Computed values

| compound | space group | case | method | remark | result |
|---|---|---|---|---|---|
| gaseous POI | - | name: iodooxophosphorus | r2SCAN-D4//ωB97X-D3(BJ) | not checked against measurements | vertical ionisation energy (VIE) 9.88 eV; adiabatic IE 9.72 eV; vertical electron affinity 1.49 eV; electron affinity (adiabatic) 1.85 eV; first VDE of the corresponding monoanion 1.97 eV |
| a parallel bilayer of H-MoTe2 sliding from AbA BcB to AbA CaC stacking | - | at -1% biaxial strain, sites lettered from the bottom, anions in capitals | LDA | not checked against measurements | formation energy of a shear domain wall within the FK model 1.062 eV/nm; tensile domain-wall energy per unit length in the FK model 1.682 eV/nm; width of a tensile stacking boundary according to the Frenkel-Kontorova model 5.14 nm |
| gas-phase reaction Si(OMe)3(OEt) → SiH(OMe)3 + MeCHO | - | - | r2SCAN-D4//PBE0-D3(BJ) | not checked against measurements | 298 K reaction enthalpy 185.3 kJ mol⁻¹ |
| amorphous form of InGaZnO$_4$ | - | Zn atom (bonded to 4 O at 1.89 to 2.06 Å) (the lower in coupling of 2 such), defect-free quenched configuration #4 | HSE06 on r2SCAN geometries | such values missed their lab check; a learned potential made the glass | ⁶⁷Zn quadrupolar coupling constant C_Q -26.2 MHz |
| bare (101)-oriented anatase TiO$_2$ substrate | - | ordered monolayer of the thiol C18H38S (R-SH → RS* + H*, R = octadecyl, H* on a surface anion), 2-molecule cell, 5.17 molecules/nm² | r2SCAN+rVV10 on rev-vdW-DF2 geometries | not checked against measurements; not every molecule is bonded to the surface; protons moved, so the layer isn't quite the equation's product | reaction energy per molecule relative to the uncoated surface and gas-phase molecules (negative = favorable) -2.22 eV |
| amorphous indium gallium zinc oxide with an atomic ratio of In:Ga:Zn = 5:1:3 | - | O atom (bonded to 3 In and 1 Zn; 3.70 Å from the defect) at interstitial H (charge -1; as H on metal; nearest metals In at 2.0 Å, In at 2.0 Å, Zn at 2.4 Å, Zn at 2.8 Å and In at 3.6 Å) | r2SCAN | such values missed their lab check; a learned potential made the glass; usually not the lowest form at this charge; the sign means little, as η is near 1 | oxygen-17 quadrupolar coupling C_Q -2.24 MHz; quadrupole asymmetry parameter η 0.95 |
| α-cristobalite SiO$_2$(101) with a single-silanol density of 4.9 nm⁻² | - | band of the C-C stretch of CH bonded to two C (mixed with the skeletal bend at CH bonded to two C; bend of CH bonded to two C; the 4th highest in wavenumber of 4 such; one mode per cell) at the reacting site after the step O-H* + SiPh(OMe)3 → O-SiPh(OMe)2* + MeOH, lateral cell size 1.6 nm² | PBEsol | such values missed their lab check in r2SCAN+rVV10; the product may have lower forms | harmonic vibrational frequency 1026 1/cm |
| aminated monoclinic HfO2(001), with 3.8 bridging NH2 and 3.8 bridging OH per nm² | - | surface O atom (bonded to 2 Hf, and to Hf of the adsorbate; 0.4 Å below the adsorbate-free surface's top heavy atom) beside the adsorbed product of the step N-H* + HfCl4 → N-HfCl3* + HCl, coverage 0.95 per nm² | r2SCAN ΔSCF on r2SCAN+rVV10 geometries | its lab check passed, but had no case like this; the surface is metastable, as it has a lower form; the product may have lower forms | binding energy E$_b$ of the oxygen 1s level with respect to the vacuum level of the surface without adsorbates (calibrated to one measured line) 534.78 eV; O 1s BE shift from the substrate signal 0.07 eV; initial-state component of the O 1s binding energy shift with respect to the substrate line -0.01 eV; relaxation contribution to the O 1s chemical shift with respect to the substrate peak 0.08 eV |
| aqueous [In(C2H4NO2)(H2O)4]²⁺ | - | octahedral, singlet, ligand bound by 1 amine N and 1 carboxyl O; ligand, in any protonation state: glycinate | B3LYP-D4/C-PCM with no outer waters | - | max. harmonic vib. freq. 3798 1/cm |
| heavily doped InGaZnO$_4$ (R3m) in which 3.1×10²¹ germanium atoms per cm³ replace 25% of the gallium atoms | - | crystal with separate Ga and Zn layers, neutral dopants in a periodic supercell, undoped r2SCAN lattice parameters, without SOC | LAK on r2SCAN geometries | not checked against measurements | n/N$_D$ 1 |
| c-elemental silicon | - | germanium in an interstitial position (Ge$_\text{i}$), lowest-energy configuration for each charge state | r2SCAN | - | Ω$_{rel}$ at q = 0 15.1 Å^3; lowest (most negative or least positive) strain derivative of the formation energy among defect orientations, (001) biaxial tension, q = 0 -148 meV/%; biaxial strain coefficient of the defect formation energy ((001) plane, tensile positive), highest value over all orientations, charge state 0 -99 meV/%; dE_f/dε for uniaxial stress ∥ [110] (ε > 0 in tension, q = 0, min. over orientations) -131 meV/%; dE_f/dε for uniaxial stress ∥ [110] (ε > 0 in tension, q = 0, max. over orientations) -7 meV/% |
| TiCuGe | Pnma | r2SCAN structure, axes b < a < c | r2SCAN + spin-orbit coupling + Boltzmann transport with a constant mean free path | not checked against measurements | transverse ordinary magnetoresistance Δρ/ρ$_0$ (three-axis mean, B × mean free path = 100 T·nm) 2.4 %; transverse ordinary magnetoresistance Δρ/ρ$_0$ (three-axis mean, B × mean free path = 1000 T·nm) 57 %; longitudinal orbital magnetoresistance Δρ/ρ at Bℓ = 100 T nm, averaged over three axes 1.1 %; longitudinal orbital magnetoresistance Δρ/ρ at Bℓ = 1000 T nm, averaged over three axes 23 % |
| otherwise clean pseudomorphic Si$_{0.5}$Ge$_{0.5}$(001)-2×1 on Si (−2.0% in-plane strain) | - | reaction BCl2* → BCl* + Cl* (decomposition of an adsorbed fragment; the group's Cl moves to a surface Si atom that is two bonds from its site, and its B atom bonds to a surface Ge atom that is two bonds from its site) at the two atoms of one dimer (Si-BCl2 and Si-Cl), 2.36 nm² slab cell | transition-state theory on rev-vdW-DF2//r2SCAN+rVV10 | r2SCAN+rVV10 missed its lab check on barriers; a state with two lone dangling bonds may have a lower, spin-polarized form; one random arrangement of the alloy | lg(k/s⁻¹), path start → TS, at 400 °C 7.8; lg(k/s⁻¹), path start → TS, at 600 °C 8.9; lg(k/s⁻¹), path start → TS, at 800 °C 9.6; lg(k/s⁻¹), path start → TS, at 1000 °C 10.1 |
| bare W(110) | - | ordered monolayer of the thiol C11H24OS (R-SH → RS* + ½ H2, R = 11-hydroxyundecyl), 4.72 molecules per nm², 1 per cell | BEEF-vdW on rev-vdW-DF2 geometries | not checked against measurements | reaction energy per molecule relative to the uncoated surface and gas-phase molecules (negative = favorable) -2.85 eV; Φ$_{bare}$ 5.07 eV |
| Cd-substituted wurtzite ZnO (16.7% cation-site substitution) | - | cell and ions relaxed to zero stress, one Zn$_{40}$Cd$_8$O$_{48}$ SQS cell, single ferroelectric domain | LDA | not checked against measurements; the gap is narrow, which makes responses unsure | elastic constant C$_{11}$ 203 GPa; elastic constant C$_{12}$ 133 GPa; elastic constant C$_{13}$ 120 GPa; elastic constant C$_{33}$ 212 GPa; elastic constant C$_{44}$ 33 GPa |
| Al(C$_2$H$_5$)$_2$Cl* dissociation into Al(C$_2$H$_5$)Cl* and C$_2$H$_5$* on the Al/Rh-terminated RhAl(110) surface | - | - | rev-vdW-DF2 | this method puts whole depositions too far uphill | reaction energy E$_{rxn}$, non-interacting separate adsorbates -0.12 eV |
| the gas-phase dissociation n-C6H14 → CH3CHCH2CH2CH2CH3 + H | - | parent molecule: hexane | CCSD(T)//ωB97X-D3(BJ) | not checked against measurements | BDE at 0 K 4.18 eV |
| the gas-phase dissociative electron attachment e⁻ + SnH3Ph → SnH3 + Ph⁻ | - | - | ωB97M-V//ωB97X-D3(BJ) | not checked against measurements | thermochemical threshold at 0 K 2.18 eV |
| alpha-aluminium oxide | R$\bar{3}$c, rhombohedral | phosphorus substituting for oxygen (PO), spin-polarized, total moment 0 μB at charge state +7 and 1 μB at charge state +6 | DD-r2SCAN | it has rearranged away from the named sites; one charge is never the lowest (negative U); the same atoms are lower as another defect; an unsure charge correction; such barriers missed their lab check, and real ones can be far lower | activation barrier for capture of an electron at charge +7, Marcus model 2.02 eV; classical activation energy for hole capture at charge +6, from the CC diagram 0.81 eV; Marcus barrier for hole capture in charge state +6 0.94 eV |
| gaseous AlCl3(CO) | - | name: carbonyltrichloroaluminium | binary-encounter-Bethe (BEB) theory on Hartree-Fock orbitals with an ωB97M-V threshold | not checked against measurements | maximum total electron ionization cross section σ$_{max}$ 13.7 Å²; electron ionization (EI) cross-section peak energy 74 eV |
| MgF$_2$(110) surface | - | reaction Mg* + F* + CH4(g) → Mg(CH3)* + HF(g) at a top Mg atom (originally bonded to 5 F), lateral cell area of 1.58 nm² | RPBE//r2SCAN+rVV10 | not checked against measurements; a state may be metastable | reaction energy for uptake of the ligand 3.57 eV |
| N on O's site in amorphous In-Ga-Zn oxide (In:Ga:Zn = 2:1:2) | - | at an O site originally bonded to Ga at 1.90 Å, Zn at 2.05 Å, Zn at 2.05 Å, Zn at 2.05 Å | HSE06 | a learned potential made the glass; not checked against measurements, and a related check on crystals missed; one site in one model | (1+/1−) charge transition level above the VBM 2.17 eV |
| the reaction SiCl3F* → SiCl3* + F* on Si-terminated Mo3Si(110) | - | - | RPBE//rev-vdW-DF2 | DFT didn't follow the whole path; the reactant is unbound in this method, so this means little | E$_a$ from the adsorbed reactant 0.69 eV |
| Ti2N | P42/mnm | dissolved Al, rich limits set by the pure elements or spontaneous vacancies, ignoring other compounds | optB86b-vdW on r2SCAN geometries | not checked against measurements | equilibrium E$_a$ for interstitial diffusion from the ground-state site, Ti-rich 2.59 eV; equilibrium E$_a$ for interstitial diffusion from the ground-state site, N-rich 4.77 eV |
| gaseous SeBr⁺ | - | triplet, cation of: selenium monobromide | r2SCAN-D4//ωB97X-D3(BJ) | the singlet is spin-contaminated, so the true gap is probably about twice this | singlet energy relative to the triplet (without ZPE) 0.29 eV |
| C at the asymmetric 35.4° grain boundary (1 -4 1)/(-11 -4 5) (Σ27) in L12 Al3Sc | - | lowest-energy configuration found, 1.88 solute atoms/nm² | r2SCAN + Landauer transport | this method missed its lab check on pure metals' clean boundaries | solute-induced increase in specific grain boundary resistance 0.193 fΩ m²; areal resistance 1.96 fΩ m²; mean electron reflectivity seen from the (1 $\bar{4}$ 1) grain 53.3 %; mean electron reflectivity seen from the ($\bar{1}$1 $\bar{4}$ 5) grain 52.3 %; Landauer conductance divided by cross-sectional area 0.2695 ×10¹⁵ S/m² |
| NH$_2$-covered N-terminated ε-TaN(10$\bar{1}$1) surface | - | simulation cell of 1.12 nm² in the surface plane | RPBE//rev-vdW-DF2 | not checked against measurements; the surface itself rearranges; at best metastable in rev-vdW-DF2; a forced packing, past saturation | average formation energy per adsorbate at a coverage of 12.5 nm⁻², relative to gas-phase NH$_3$ and H$_2$ -0.01 eV |
| amorphous SiOCN with 11% H (modelled as Si40O40N18C10H14) | - | one NO molecule, at one cell's bottleneck, in a ring of 10 Si, 2 C, 2 N and 6 O atoms, centred 2.16 Å from the nearest atom of the undisturbed glass, closest contact N to O 2.30 Å | r2SCAN+rVV10 | the glass is a bond-switching model; the search can miss sites where the gas takes an electron or reacts | hopping distance for the barrier crossing 3.6 angstrom; max. net displacement of a matrix atom in the diffusion jump 0.3 angstrom; single-hop migration barrier from the shallower site (coarser settings) 0.10 eV; single-jump E$_a$ from the more stable side (coarser settings) 0.57 eV |
| Si dangling bond (Ge, O, Si back bonds) near the interface in HfO$_2$/SiO$_2$/Si$_{0.75}$Ge$_{0.25}$(001) strained to match Si | - | 0.6 Å into the Si0.75Ge0.25 from interface 1, the upper (001) face of Si0.75Ge0.25 against SiO2, total charge 0, reaction: Si• + HCl → Si-Cl + H | LC-ωPBE | one path at one site in one model; the molecule starts bonded to another atom; the released atom ends up bonded, not free; an end point may not be fully relaxed; not checked against measurements | E$_{IS}$ − E(DB⁰) − E(HCl, gas) -0.48 eV |
| the gas-phase dissociative ionization e⁻ + Ru(dmbd) → Ru⁺ + dmbd + 2 e⁻ | - | dmbd: 2,3-dimethylbutadiene | CCSD(T)//ωB97X-D3(BJ) | not checked against measurements; a large triples correction; an atom's spin-orbit lowering may be too small | thermochemical threshold at 0 K 9.78 eV |
| extra hydrogen atom in an interstitial position near the (001) Si/SiO$_2$ boundary (atomistic model 2) | - | 0.1 Å into the Si from interface 2, bonded to 2 Si at charge +1, bonded to 1 Si at charge -1 | HSE06 | one site in one model | total spin magnetization in charge state +1 0.00 μ_B; d$_{min}$ of the H atom (bond to Si, q = +1) 1.647 angstrom; net atomic charge on the H atom from IAO population analysis, charge state +1 -0.19 e |
| GaSb | F-43m | Sc on Ga's site at the intrinsic stacking fault on (111), charge 0 | r2SCAN | - | scandium Bader net charge at the nearest site to the fault plane 1.58 e; d$_{min}$(Sc–X) at the site nearest the fault plane, X = any neighboring atom 2.81 angstrom; net atomic charge of Sc from Bader analysis, far from the fault 1.58 e; distance between Sc and its closest neighboring atom, far from the fault 2.805 angstrom; ΔV$_{rel}$ at a site remote from the fault plane 15.4 Å^3 |